{"formula": "V_As–2F complex near the Al2O3/cation-terminated In0.5Ga0.5As(001) interface", "case": "interface 1 (cation-terminated upper (001) face of In0.5Ga0.5As under Al2O3), 2.0 Å into In0.5Ga0.5As", "xc": "DFT (r2SCAN)", "remark": "one site in one model; includes a wider rearrangement of the stack; not checked against measurements", "EB (positive = exothermic binding) from 2 atomic F, same charge +1 on both sides of the reaction [eV]": 9.63, "EB (positive = exothermic binding) from 2 atomic F, same charge 0 on both sides of the reaction [eV]": 9.17, "EB (positive = exothermic binding) from 2 atomic F, same charge -1 on both sides of the reaction [eV]": 9.36, "energy to remove 2 F atoms to the free-atom limit, Fermi level at the top of the In0.5Ga0.5As valence band [eV]": 9.63, "Eb relative to 2 isolated F atoms (Eb > 0 if bound), EF at midgap of In0.5Ga0.5As [eV]": 9.63, "Eb(2 F), free-atom reference, positive if bound, EF at EC(In0.5Ga0.5As) [eV]": 9.63}